Computed values

## KCuSc₂Se₄ (Cmcm)
r2SCAN results
mean atomic volume: 23 Å^3/atom